Simulation summary

WC run on MgCd2HgTe4 (space group Cm, No. 8), under uniaxial strain of -2.4% in the [001] direction finished: atomic volume = 34 Å³ per atom
SevenNet-0 (machine-learned potential) run on Sr2HfTiO6 (space group Amm2), -2.4% biaxial strain in the (010) plane finished: E_strain = 14.07 meV/atom, half-trace of the in-plane stress tensor (compression negative) = -7.291 GPa
PET-OMat-S (machine-learned potential) run on cubic tantalum(IV) carbide, under uniaxial strain of -2% in the [111] direction finished: E_strain = 4.869 meV/atom, uniaxial tensile stress (negative in compression) = -7.006 GPa
PBEsol run on YAl3O6 (space group R-3, No. 148) finished: static dielectric constant κ = 11
r2SCAN+D3(BJ) run on PbP, ultrathin sheet finished: calculated smallest direct gap = 0.832 eV
PBE run on Sn3Si (space group R3m) finished: atomic volume = 32 Å³ per atom
PBEsol run on AlGaPAs (space group C2) finished: crystal density = 3.911 g/cc, avg. NN distance rNN = 2.394 angstrom, cell parameter a = 7.863 angstrom, length of lattice vector b = 22.25 angstrom, c = 5.560 angstrom, β (conventional cell) = 135.0 deg
PET-OMat-S+D3(BJ) (machine-learned potential) run on Bi2Sb2Se3Te3 (space group Cm) finished: atomic volume = 30 Å³ per atom